First-principles data

DFT (LDA) run on MoSeTe (P-6m2), neutral selenium vacancy (VSe), 24-atom supercell, referenced to the pure elements finished: energy of formation = 3.58 eV
DFT-PBE run on NbSF2 (P4/mmm), neutral S vacancy, 32-atom cell, from the pure elements finished: energy of formation = 2.61 eV
DFT-PBE run on Ba₃N (P-31m), neutral boron interstitial (Bᵢ), in the barium-rich limit, using a cell of 24 atoms (remark: doubtful: it includes the strain energy of another functional's geometry) finished: energy of formation = 0.42 eV
PET-OMat-S (machine-learned potential) run on Ga4P3As (P-4m2), neutral P interstitial, 32-atom cell, from the pure elements finished: energy of formation = 3.12 eV